Sc$_2$RhPdAl$_4$ [Amm2]; DFT (r2SCAN); interband ε$_2$ at 3 eV 12; interband ε$_2$ at 5 eV 9.5
La$_2$RhZn$_5$ [Cmcm]; DFT (r2SCAN); interband ε$_2$ at 3 eV 12; interband ε$_2$ at 5 eV 6.9